Simulation summary

We ran the study of a defect (r2SCAN, against HSE06's band edges) on the Cl interstitial in Zr₆O₁₁ in Pmm2 and found that its defect formation enthalpy at mid-gap EF under the growth conditions most favourable to the defect is 1.16 eV and its formation energy of the interstitial with the Fermi level at midgap, referenced to the pure element is -1.59 eV.

When Nb₅SiB₂ T2 phase is calculated with DFT-r2SCAN, the mean atomic volume is 14.2 A^3/atom.

We ran r2SCAN+rVV10 on the (100) surface of AlTi3N4 in Pm-3m and found that its surface energy per unit area is 1.68 J/m2.

When Ag₁₆Hg₈PtGe₇O₃₂ in P1 is calculated with DFT-HSE06, the calculated minimum direct energy gap is 1.22 eV.

We ran r2SCAN+rVV10 on CoThCl in R3̄m and found that its enthalpy of formation is -1.15 eV per atom.

When Ba₇VW₈O₃₂ in P1 is calculated with DFT-r2SCAN (remark: the magnetic order is undecided), the largest atomic magnetic moment is 2.20 Bohr magnetons, the μ0M is 0.04 T and the FM stabilisation energy against the most favourable competing order is 0.0 meV per magnetic atom.

We ran r2SCAN+rVV10 on ZnBeO₂ in Pna2₁ and found that its density is 4.94 g cm⁻³, its formation energy ΔEcp relative to the most competing phases is 23 meV atom⁻¹ and its cohesive energy Ec is 5.14 eV per atom.

When BaTaSe₃ in P6₃/mmc is calculated with r2SCAN+rVV10, the elongation of the Wulff shape is 1.82, the Wulff shape flatness is 1, the weighted surface energy of the Wulff shape is 0.459 J/m2, the formation energy at a particle size of 5 nm is -1.433 eV per atom and the Wulff shape sphericity Ψ is 0.89.

When GdMnO₃ in Pnma is calculated with r2SCAN+U+rVV10, the enthalpy of formation is -3.00 eV per atom.

When Zn₁₂ZrTi₂₃O₆₀ in Cm is calculated with DFT-r2SCAN, the density is 3.81 g cm⁻³, the formation energy ΔEcp relative to the most competing phases is 125 meV atom⁻¹ and the cohesive energy Ec is 5.95 eV per atom.

When GdRhIn₅ in P4/mmm is calculated with DFT-r2SCAN, the shear modulus is 41 GPa and the modulus of elasticity in tension is 105 GPa.

When Ca₃Ni₄Si₄ in I4̄3m is calculated with DFT-r2SCAN, the B0 is 104 GPa.

We ran HSE06+D3 on Cu₇FeV₈O₃₂ in C2/m and found that its calculated band gap is 1.52 eV.

We ran DFT-r2SCAN on GdTiO3 in Pnma and found that its mean atomic volume is 11.7 A^3/atom.

We ran r2SCAN+rVV10 on Ni₃Bi₂S₂ in I2₁3 and found that its magnetic moment is 0.00 μB/atom.

We ran DFT-HSE06 on Ca₃SeO₆ in R3̄ and found that its calculated band gap is 4.98 eV.